Calculations on the surface reaction CH3CH2OH_ads → CH2CH2OH_ads + H_ads on Ru(0001) with 9.8 × 10¹⁴ cm⁻² of preadsorbed CO (slab cell with a surface area of 1.02 nm²) with RPBE//rev-vdW-DF2 (remark: any barrier to entering the layer is left out) yield a transition-state energy relative to the gas-phase reactant of 1.87 eV. With optB88-vdW//rev-vdW-DF2, we obtain for *MoF5 → *MoF4 + *F on Mo(110) predosed with silicon to 10.7 atoms nm⁻² (slab cell with a surface area of 1.12 nm²) (remark: the same calculation in rev-vdW-DF2 missed its lab check on clean surfaces' barriers) a transition-state energy relative to the gas-phase reactant of -2.51 eV and a change in transition-state energy from the clean surface, with both energies relative to the gas of 1.49 eV. With RPBE//rev-vdW-DF2, we obtain for the reaction Rh(C2H4)2(acac)* → Rh(CH3C(O)CHC(CH2)O)(C2H4)2* + H* on Rh(211) precovered with 7.9 O per nm² (1.78 nm² cell, acac: acetylacetonate) (remark: the surface itself rearranges; any barrier to entering the layer is left out) a transition-state energy relative to the gas-phase reactant of 2.24 eV.